First-principles data

Task: estimate the DFT-r2SCAN result for Pb4Cd2Te5Se (C2/m) (-2% biaxial strain in the (001) plane).
Answer: mean atomic volume 31 A^3/atom